| Compound | Case | Method | Remark | Result |
|---|---|---|---|---|
| amorphous Al2O3 slab with an areal density of 7.2 OH per nm² | etch step HF(g) → F (on 1 Al) + H (on 1 O) (HF splitting its H-F bond, starting over Al and O), 1.11 nm² supercell | r2SCAN+rVV10 | one patch of a glass that a learned potential made; the surface is metastable, as it has a lower form | ZPE correction to the adsorption energy before reaction 0.07 eV; zero-point energy correction to the reaction energy, from separated reactants to product 0.10 eV |
| clean Cu(110) | etch step HCl(g) → Cl (on 2 Cu) + H (on 3 Cu) (HCl breaking its H-Cl bond), 1.08 nm² supercell | r2SCAN+rVV10 | - | ZPE correction to the adsorption energy before reaction 0 eV; zero-point energy correction to the reaction energy, from separated reactants to product 0.01 eV |
| Si(100)-(2×1), with one Cl on each dimer atom | etch step (*Ge)(*Si)SiCl2 + HCl(g) → (*Ge)SiCl3 + *SiH (HCl breaking the Si-Si back bond; once the site has reacted with 1 Cl2; Ge in place of one of the site's Si neighbours), 1.18 nm² cell | r2SCAN+rVV10 | includes the strain of a crowded layer | zero-point energy correction to the adsorption energy prior to reaction 0.02 eV; ZPE correction to the reaction energy (separated reactants → product) 0.08 eV |
| hydroxylated monoclinic ZrO2(001), with 7.5 bridging OH per nm² | reaction O-H* + HfCl4 → O-HfCl3* + HCl (first ligand exchange), 1.07 nm² cell | r2SCAN+rVV10 | - | ZPE correction to the adsorption energy of the unreacted adsorbed state 0.03 eV; zero-point correction to ΔE_rxn, from the separated reactants to the separated products -0.09 eV |
| clean monoclinic HfO2(-111) surface | etch step *Hf + *OH + HF(g) → *Hf-F + H2O(g) (HF turning OH into H2O; once the site has reacted with 1 HF), 1.31 nm² supercell | r2SCAN+rVV10 | - | ZPE correction to the adsorption energy before reaction 0.08 eV; change in zero-point energy from the separated reactants to the separated products -0.01 eV |
| β-Si3N4(0001) with 6.0 NH2 and 6.0 NH per nm² | reaction N-SiH(NMe2)2* + NH2 → N-Si(NMe2)2* + NH3 (hydrogen abstraction by a radical; following N-H* + SiH(NMe2)3 → N-SiH(NMe2)2* + HNMe2; the grafted Si is bonded to one NH of the surface), 1.50 nm² cell | r2SCAN+rVV10 | no other adsorption site was searched | ZPE correction to the pre-reaction adsorption energy 0.05 eV |
| bare rutile TiO2(110) | etch step CCl4(g) → CCl2 (on 1 O) + 2 Cl (each on 1 Ti) (CCl4 breaking its C-Cl bond), 1.15 nm² cell | r2SCAN+rVV10 | sensitive to the slab's thickness | ZPE correction to the adsorption energy before reaction 0.02 eV; zero-point energy correction to the reaction energy, from separated reactants to product 0.05 eV |
| clean (001)-oriented β-Mo2N slab | etch step HCl(g) → Cl (on 1 Mo) + H (on 1 N) (HCl splitting its H-Cl bond, starting over Mo and N), 1.44 nm² supercell | r2SCAN+rVV10 | r2SCAN+rVV10's magnetism here may be an artefact; the surface is metastable, as it has a lower form | ZPE correction to the adsorption energy before reaction 0.03 eV; zero-point energy correction to the reaction energy, from separated reactants to product 0.12 eV |